compound	case	functional	remark	result
ceria (CeO2)	interstitial tantalum	r2SCAN with HSE06 band edges	a lower state may be missing; an unsure finite-size correction; such peaks were too low in GaN	photoluminescence peak energy for radiative recombination of a valence-band hole with the defect in charge state +3 1.53 eV
electron-attachment-induced fragmentation of vapor-phase RuO2I2 into RuOI2⁻ and neutral O	-	r2SCAN-D4//ωB97X-D3(BJ)	not checked against measurements	thermochemical onset at 0 K 1.65 eV
Si replacing Ga, plus added H, near the interface of an amorphous HfO2 layer on amorphous InGaZnO4	z = 2.8 Å into amorphous InGaZnO4, with z = 0 at interface 1	DFT-r2SCAN	one site in one model; includes a wider rearrangement of the stack; not checked against measurements	E_b (positive if bound) vs. interstitial H 5.8 Å into amorphous InGaZnO4, E_F at the valence band maximum of amorphous InGaZnO4 -0.42 eV; E_bind (> 0 if bound) relative to interstitial H 5.8 Å into amorphous InGaZnO4, E_F at mid-gap (a-InGaZnO4) -0.42 eV; E_B, positive when bound, relative to interstitial H 5.8 Å deep in amorphous InGaZnO4, E_F = E_CBM of amorphous InGaZnO4 -0.42 eV
gas-phase dissociative electron attachment e⁻ + ZnMe(StBu) → Zn(StBu)⁻ + CH3	-	PBE0-D3(BJ)//ωB97X-D3(BJ)	not checked against measurements	thermochemical onset at 0 K 1.42 eV
bare (110)-oriented molybdenum surface	Mo atom (bonded to 10 C, and to 3 Mo of the surface) of intact adsorbed Mo(C6H6)2, adsorption density 0.89 nm⁻²	r2SCAN+rVV10	partly dissociated, with a bond stretched by over 18%; at best metastable, as a reacted form is lower	shortest Mo-C bond distance 2.21 Å; largest bonded Mo–C distance 2.63 Å; shortest bond length Mo-Mo (to the surface) 2.79 Å; longest bond length Mo-Mo (to the surface) 3.28 Å; z − z(top heavy atom of the adsorbate-free surface) 2.5 Å
amorphous indium zinc oxide (In:Zn = 1:3 in atomic ratio) with interstitial oxygen	charge -1, with O bonded to Zn at 1.92 Å, In at 2.10 Å, In at 2.11 Å, Zn at 2.12 Å	DFT-r2SCAN	a learned potential made the glass	Bader charge q_Bader of that O -1.13 e
N on O's site in amorphous InGaZnO4 (cooled at 270 K/ps)	at an O site originally bonded to Ga at 1.88 Å, In at 2.08 Å, Zn at 2.28 Å, In at 2.36 Å, Fermi level at the conduction band minimum, against ½N2 and ½O2	DFT-HSE06	a learned potential made the glass; not checked against measurements, and a related check on crystals missed; one site in one model	formation energy in charge state -1 3.55 eV
interstitial H near the interface of SiO2 on Si0.5Ge0.5(001) strained to Si	0.4 Å into the amorphous SiO2 from interface 1, bonded to 1 Si at charge +1, bonded to 1 Si at charge -1	HISS	one site in one model; shallow levels aren't counted; includes a wider rearrangement of the stack	preferred charge state in the p-type limit (Fermi level at the Si0.5Ge0.5 VBM) 1 e; equilibrium charge state with E_F at the conduction band edge of Si0.5Ge0.5 -1 e
gas-phase reaction Ta(NEtMe)5 + H2O → Ta(NEtMe)4(OH) + HNEtMe	-	transition-state theory on r2SCAN-D4//PBE0-D3(BJ)	not checked against measurements; the reactants first form a complex; the barrier from the reactants' complex may be much higher	log10(k_obs/s⁻¹) under pseudo-first-order conditions, 100 Pa co-reactant, 200 °C 3.0; log10(k_obs/s⁻¹) under pseudo-first-order conditions, 100 Pa co-reactant, 300 °C 2.8; log10(k_obs/s⁻¹) under pseudo-first-order conditions, 100 Pa co-reactant, 400 °C 2.7
SnO2 (P42/mnm) with Br on 3.12% of the O sites (1.7×10²¹ cm⁻³)	periodic array of neutral dopants, at the undoped r2SCAN lattice, site symmetry m, no spin-orbit coupling	DFT-r2SCAN	the same calculation in HSE06 missed its lab check; another form is close in energy, and other methods may prefer it	m*_opt ∥ c (undoped host, rigid bands, same n) 0.399 m_0; m*_opt ⊥ c (undoped host, rigid bands, same n) 0.489 m_0
m-zirconia	silicon substitutional on zirconium, total magnetic moment 0 μB for q = 0 and 1 μB for q = -1, metastable configuration at q = 0	DD-r2SCAN + one-dimensional multiphonon theory with HSE06 coupling	from an extrapolated curve; such values missed their lab check badly, and real capture can be far faster	direct multiphonon electron capture cross-section at 300 K, charge state 0 2.1e-16 cm²
the aqueous cleavage of the Si-Ge bond of SiH2(OH)-Ge(SiH3)3 (a cluster model of SiGe) by water	3 further explicit waters, in pure water, associative path	ωB97M-V/SMD//B3LYP-D4	this method missed its lab check; the vibrations don't confirm a saddle	G(TS1) − G(separated reactants) for Si–O formation at 25 °C 48.8 kJ mol⁻¹